Calculated properties

r2SCAN with HSE06's shift run on amorphous Ge24As12Te64 (remark: a learned potential made the glass; this method failed a lab check: Tauc gap, between like materials) finished: calculated Tauc gap = 0.594 eV
r2SCAN+rVV10 run on Sb₀.₆Te₀.₂₉S₀.₁₁ glass (remark: a learned potential made the glass) finished: density = 5.733 g/cm³, Young's modulus = 25.4 GPa, mean coordination = 2.76, mean bond length = 2.838 Å, formation energy = 0.0173 eV/atom